Simulation summary

amorphous SiO2 slab bearing 4.1 OH per square nanometer of surface, band of the bend of OH bonded to Si (the higher in wavenumber of 2 such; one mode per cell) at the reacting site after the step O-SiHCl2* + H2O → O-SiHCl(OH)* + HCl (earlier: SiHCl3 binds at O-H and loses Cl as HCl), 1.5 nm² cell by PBEsol (remark: such values missed their lab check in r2SCAN+rVV10; one small patch, and a learned potential made the glass; the product may have lower forms) → harmonic wavenumber 1278 cm-1